{"formula": "Ca2GeN2", "sg": "Cmce", "xc": "DFT (r2SCAN)", "4s orbital population per Ge atom (occupied states)": 1.3, "normalized first moment of the occupied Ge 4s projected density of states about E_F [eV]": -9.05, "4p orbital population per Ge atom (occupied states)": 2.1, "normalized first moment of the occupied Ge 4p projected density of states about E_F [eV]": -3.67, "2p orbital population per N atom (occupied states)": 4.6, "normalized first moment of the occupied N 2p projected density of states about E_F [eV]": -2.62}
{"formula": "FeScIn2O6", "sg": "R3", "xc": "r2SCAN+U", "hole eff. mass (ab plane) [m_e]": 6.2, "effective hole mass along the crystallographic c axis [m_e]": 5.4}
{"formula": "Rb3TlBe2F8", "sg": "P-3m1", "xc": "r2SCAN shifted to the HSE06 gap", "long-wavelength refractive index": 1.49, "electronic dielectric constant": 2.21, "refractive index at 589 nm": 1.50, "Δn(λ → ∞)": 0.002, "birefringence at 589 nm": 0.000, "Abbe coefficient": 53}
{"formula": "BaAu", "sg": "Pm-3m", "xc": "DFT (r2SCAN)", "bare conduction-electron plasma energy E_p [eV]": 5.41, "ħω of the lowest plasmon [eV]": 2.77, "width of the transparency window above the plasmon [eV]": 0.00, "localized surface plasmon resonance quality factor −ε_1/ε_2 at 633 nm": 0.29, "opaque-surface solar absorptance α_sol [%]": 47, "visible light transmittance of a 10 nm film [%]": 54}